- cubic Y2O3, F–Zr complex (F(O)–Zr(Y)), charge +1, spin 1/2, on the Y site with 6 O at a mean 2.28 Å, about C1 symmetry, nucleus: Zr with 5 O at 2.06 to 2.25 Å, part of the defect and with the most spin: HSE06 hybrid DFT (remark: hardly checked against measurements for such a metal; much of the isotropic part may be the PAW potential's error; the isotropic part is numerically unsure by about 3 MHz; the orbital term is left out, and may be large; the isotropic part lacks core polarization) isotropic ⁹¹Zr HFCC -199 MHz
- 4H-SiC(11-20) passivated with hydrogen except at the sites involved, reaction CH3Cl(g) → CH3* + Cl* (dissociative adsorption; CH3 goes to the C atom and Cl to the Si atom) at two bonded surface atoms (bare Si and bare C), 1.07 nm² surface cell: r2SCAN+rVV10 (remark: its k-points omit Γ, so the gap may be too wide) calculated thin-slab band gap including surface states before the reaction 2.01 eV, calculated thin-slab band gap including surface states at the transition state 0.22 eV, calculated band gap E_g of the thin slab with its surface states in the product-adsorbed configuration 3.93 eV
- reaction RhO(EtCp)* → RhO* + (EtCp)* on Rh(100): r2SCAN+rVV10//rev-vdW-DF2 (remark: this method puts whole depositions too far uphill; a bond is so stretched that an adsorbate may be little more than its pieces) ΔE_rxn (species adsorbed separately) -0.31 eV
- beta-Ga2O3 (C2/m), Hf on Ga's site next to a vacancy of Ga, on the Ga site with 4 O neighbours at a mean 1.84 Å and the Ga site with 4 O neighbours at a mean 1.84 Å, net spin 2 μB at charge +2 and 1 μB at charge +1: HISS (remark: one charge is never the lowest (negative U); the pair isn't bound at some charges; the host also self-traps holes; such values missed their lab check) E_em for hole capture at q = +1 (vertical, if radiative) 0.10 eV, E_abs for hole photoemission to the valence band from q = +2 (vertical) 4.57 eV
- Si-CH3-terminated α-cristobalite SiO2(101) at 4.9 groups nm⁻², etch step (*O)3Si(CH3) + HCl(g) → (*O)2SiCl(CH3) + *OH (HCl breaking the Si-O back bond), 1.63 nm² supercell: transition-state theory on HSE06-D3(BJ)//r2SCAN+rVV10 with a CCSD(T) cluster correction (remark: r2SCAN+rVV10 missed its lab check on barriers) log10 of the reaction rate per free site in s⁻¹ from the gas phase at 1 Torr and 25 °C -24.1, log10 of the reaction rate per free site in s⁻¹ from the gas phase at 1 Torr and 250 °C -12.8, log10 of the reaction rate per free site in s⁻¹ from the gas phase at 1 Torr and 600 °C -6.7, log10 of the rate constant in s⁻¹ for passage from the adsorbed state through the TS at 25 °C -19.4, log10 of the rate constant in s⁻¹ for passage from the adsorbed state through the TS at 250 °C -6.1, log10 of the rate constant in s⁻¹ for passage from the adsorbed state through the TS at 600 °C 1.0
- Pt(111)/w-Al0.67Sc0.33N(0001)/Pt(111) capacitor in short circuit, 8 cation planes thick, ordered alloy with zigzag chains of the rarer cation, fcc Pt strained to fit the film, single domain, with 1/3 O added for each outermost cation at its top interface, polarized away from the top interface, planes counted from the interface that the polarization points away from: r2SCAN+rVV10 (remark: not checked against measurements; an interface reacted) electronic density of states D(E_F) in cation layer 1 0.018 per eV per cation, electronic density of states D(E_F) in cation layer 2 0.0017 per eV per cation, electronic density of states D(E_F) in cation layer 3 0.00018 per eV per cation, electronic density of states D(E_F) in cation layer 4 4.4e-05 per eV per cation, electronic density of states D(E_F) in cation layer 5 0.00027 per eV per cation, electronic density of states D(E_F) in cation layer 6 0.00069 per eV per cation
- amorphous 1:1:2 indium-gallium-zinc oxide, O atom (bonded to 1 In, 1 Ga and 1 Zn; 3.74 Å from the defect) at an O vacancy (charge +2; the missing O was bonded to 2 Ga and 1 Zn; nearest metals Zn at 2.6 Å, Ga at 2.9 Å, Ga at 3.0 Å, Zn at 3.1 Å and Zn at 3.2 Å): r2SCAN meta-GGA (remark: such values missed their lab check; a learned potential made the glass; includes a lasting rearrangement of the glass) C_Q (e²qQ/h) of ¹⁷O 4.22 MHz, η_Q 0.64
- AlN (aluminum nitride), B–vacancy complex (B(Al)–v(N)), charge +2, spin 1/2, about Cs symmetry, nucleus: N with 4 Al at 1.85 to 1.92 Å, 1.85 Å from the atom with the most spin, mean of 2 alike: DD-PBE0 on HSE06 geometries isotropic part of the nitrogen-14 hyperfine tensor 6.11 MHz, nitrogen-14 anisotropic hyperfine parameter (A∥ − a)/2 1.54 MHz, C_Q(¹⁴N) 0.54 MHz, net unpaired spin inside the atomic Voronoi polyhedron 0.029 electrons
- SiO2/4H-SiC(1-100), C atom (bonded to 1 C at 1.33 Å and 3 Si at 1.97 to 1.99 Å; bonded to the added C; 0.2 Å into the 4H-SiC from the interface) at interstitial C (charge 0; 1.0 Å into the amorphous SiO2 from the interface) in a stack: HSE06 ΔSCF (remark: atoms' shifts narrowly missed their lab check; one small model of the interface; includes a wider rearrangement of the stack; atoms move off their sites) C 1s XPS chemical shift from the mean binding energy in the defect-free 4H-SiC interior 2.38 eV
- reactant complex of the gas-phase abstraction Ru(cymene)(tmm) + F → Ru(cyclo[C(C(CH3)2)CHCHC(CH3)CHCH])(tmm) + HF, doublet; cymene: p-cymene, tmm: trimethylenemethane: PBE0-D3(BJ)//ωB97X-D3(BJ) (remark: not checked against measurements) enthalpy minus the summed enthalpies of the isolated reactants, all at 298 K -205.4 kJ mol⁻¹
- amorphous 4:2:3 indium-gallium-zinc oxide, Zn atom (bonded to 4 O; to 5 O without the defect; 2.10 Å from the defect) at an O vacancy (charge 0; the missing O was bonded to 1 In, 1 Ga and 2 Zn; nearest metals Ga at 1.5 Å, Zn at 1.7 Å, Zn at 2.1 Å, In at 2.4 Å and Zn at 3.4 Å): HSE06 on r2SCAN geometries (remark: such values missed their lab check; a learned potential made the glass) zinc-67 quadrupolar coupling C_Q -21.6 MHz
- dicobalt hexacarbonyl tert-butylacetylene adsorbed on Si(100)-(2×1), with one NH2 and one H on each dimer, and every NH2 on the same side of the row, coverage 0.42 per nm², intact: r2SCAN+rVV10 surface preparation energy (distortion to the adsorption geometry) 0.04 eV, deformation energy of the adsorbate 0.03 eV, interaction energy of the deformed adsorbate and surface -0.80 eV, nonlocal dispersion component of E_ads -0.51 eV